First-principles data

Calculations on VRu2B (space group P-1) with DFT-r2SCAN yield an average volume per atom of 11 A^3/atom.

With r2SCAN+rVV10, we obtain for ZnSi2O5 (space group P21) an average volume per atom of 13 A^3/atom.

With DFT-r2SCAN, we obtain for Ba6B41O13 (space group C2) an average volume per atom of 10 A^3/atom.

With DFT-r2SCAN, we obtain for Sr4O2(SO4)S (space group C222) an average volume per atom of 19 A^3/atom.

Calculations on HfOsB2 (space group Pnma) with DFT-r2SCAN yield an average volume per atom of 11 A^3/atom.

With r2SCAN+rVV10, we obtain for AgTaSb2S6 (space group Pbcn) an average volume per atom of 22 A^3/atom.

Calculations on Ba4CuInBi4 (space group I222) with DFT-r2SCAN yield an average volume per atom of 39 A^3/atom.

Calculations on Sc2Bi (space group P4/nmm) with r2SCAN+rVV10 yield an average volume per atom of 24 A^3/atom.